Simulation summary

Crystal & Space group & Theory & Result \\
\hline
hexagonal LuPdAs & P6̄2m & r²SCAN & imaginary part of the interband dielectric function at 0.5 eV 15; imaginary part of the interband dielectric function at 0.75 eV 8.4; imaginary part of the interband dielectric function at 1 eV 11; imaginary part of the interband dielectric function at 1.25 eV 11; imaginary part of the interband dielectric function at 1.5 eV 12; imaginary part of the interband dielectric function at 2 eV 18 \\
tetragonal V₂CrFe & P4/mmm & r²SCAN & imaginary part of the interband dielectric function at 3 eV 25; imaginary part of the interband dielectric function at 5 eV 11 \\
tetragonal HfAgZn & P4/nmm & r²SCAN & imaginary part of the interband dielectric function at 3 eV 12; imaginary part of the interband dielectric function at 5 eV 9.9 \\
La3Pd3Al8 & Immm & r²SCAN & imaginary part of the interband dielectric function at 3 eV 12; imaginary part of the interband dielectric function at 5 eV 8.1 \\
monoclinic LaY₂Ni₄Al₂ & C2/m & r²SCAN & imaginary part of the interband dielectric function at 3 eV 12; imaginary part of the interband dielectric function at 5 eV 5.3 \\
orthorhombic Sr₂NiSn₃ & Fmmm & r²SCAN & imaginary part of the interband dielectric function at 0.5 eV 32; imaginary part of the interband dielectric function at 0.75 eV 27; imaginary part of the interband dielectric function at 1 eV 13; imaginary part of the interband dielectric function at 1.25 eV 11; imaginary part of the interband dielectric function at 1.5 eV 14; imaginary part of the interband dielectric function at 2 eV 13 \\
monoclinic Ga₃Al₈ & C2/m & r²SCAN & imaginary part of the interband dielectric function at 3 eV 6.1; imaginary part of the interband dielectric function at 5 eV 1.2 \\
Cu7P & Fm-3m & r²SCAN & imaginary part of the interband dielectric function at 3 eV 7.9; imaginary part of the interband dielectric function at 5 eV 6.2 \\
tetragonal FeRhAl₂ & P4/mmm & r²SCAN & imaginary part of the interband dielectric function at 0.5 eV 68; imaginary part of the interband dielectric function at 0.75 eV 40; imaginary part of the interband dielectric function at 1 eV 36; imaginary part of the interband dielectric function at 1.25 eV 36; imaginary part of the interband dielectric function at 1.5 eV 36; imaginary part of the interband dielectric function at 2 eV 16 \\
hexagonal EuNi₄B & P6/mmm & r²SCAN & imaginary part of the interband dielectric function at 0.5 eV 70; imaginary part of the interband dielectric function at 0.75 eV 56; imaginary part of the interband dielectric function at 1 eV 41; imaginary part of the interband dielectric function at 1.25 eV 32; imaginary part of the interband dielectric function at 1.5 eV 25; imaginary part of the interband dielectric function at 2 eV 24 \\
orthorhombic BaPdSn₂ & Cmcm & r²SCAN & imaginary part of the interband dielectric function at 3 eV 8.9; imaginary part of the interband dielectric function at 5 eV 5.9 \\
tetragonal TaAgAu₂ & P4/mmm & r²SCAN & imaginary part of the interband dielectric function at 3 eV 8.2; imaginary part of the interband dielectric function at 5 eV 8.6 \\
Rh2GaAl & Pmma & r²SCAN & imaginary part of the interband dielectric function at 3 eV 12; imaginary part of the interband dielectric function at 5 eV 4.9 \\
Co2P & Pnma & r²SCAN & imaginary part of the interband dielectric function at 0.5 eV 38; imaginary part of the interband dielectric function at 0.75 eV 38; imaginary part of the interband dielectric function at 1 eV 34; imaginary part of the interband dielectric function at 1.25 eV 27; imaginary part of the interband dielectric function at 1.5 eV 26; imaginary part of the interband dielectric function at 2 eV 22 \\
monoclinic Ca₄Ag₂Au₅ & P2/m & r²SCAN & imaginary part of the interband dielectric function at 3 eV 5.5; imaginary part of the interband dielectric function at 5 eV 5.0 \\
Y2Pt9Sn & P4/mmm & r²SCAN & imaginary part of the interband dielectric function at 0.5 eV 43; imaginary part of the interband dielectric function at 0.75 eV 43; imaginary part of the interband dielectric function at 1 eV 34; imaginary part of the interband dielectric function at 1.25 eV 22; imaginary part of the interband dielectric function at 1.5 eV 22; imaginary part of the interband dielectric function at 2 eV 30 \\
ScNi2Ge2Si & I4/mmm & r²SCAN & imaginary part of the interband dielectric function at 0.5 eV 69; imaginary part of the interband dielectric function at 0.75 eV 37; imaginary part of the interband dielectric function at 1 eV 24; imaginary part of the interband dielectric function at 1.25 eV 21; imaginary part of the interband dielectric function at 1.5 eV 20; imaginary part of the interband dielectric function at 2 eV 19 \\
tetragonal La₂Ir₄GaSn₃ & P4̄m2 & r²SCAN & imaginary part of the interband dielectric function at 3 eV 12; imaginary part of the interband dielectric function at 5 eV 8.5 \\
tetragonal Sr₅In₄Sn & P4/mmm & r²SCAN & imaginary part of the interband dielectric function at 0.5 eV 60; imaginary part of the interband dielectric function at 0.75 eV 25; imaginary part of the interband dielectric function at 1 eV 18; imaginary part of the interband dielectric function at 1.25 eV 17; imaginary part of the interband dielectric function at 1.5 eV 17; imaginary part of the interband dielectric function at 2 eV 7.9 \\
tetragonal LaPdAgAl₂ & P4/nmm & r²SCAN & imaginary part of the interband dielectric function at 3 eV 5.4; imaginary part of the interband dielectric function at 5 eV 7.1 \\
orthorhombic AuZn₃ & Pmmn & r²SCAN & imaginary part of the interband dielectric function at 3 eV 15; imaginary part of the interband dielectric function at 5 eV 2.9 \\
L12 ZrIr₃ & - & r²SCAN & imaginary part of the interband dielectric function at 0.5 eV 35; imaginary part of the interband dielectric function at 0.75 eV 38; imaginary part of the interband dielectric function at 1 eV 33; imaginary part of the interband dielectric function at 1.25 eV 44; imaginary part of the interband dielectric function at 1.5 eV 24; imaginary part of the interband dielectric function at 2 eV 21 \\
tetragonal TaRuCu₂ & I4/mmm & r²SCAN & imaginary part of the interband dielectric function at 3 eV 31; imaginary part of the interband dielectric function at 5 eV 11 \\
orthorhombic SrPdScSe₃ & Cmcm & r²SCAN & imaginary part of the interband dielectric function at 3 eV 5.1; imaginary part of the interband dielectric function at 5 eV 5.6 \\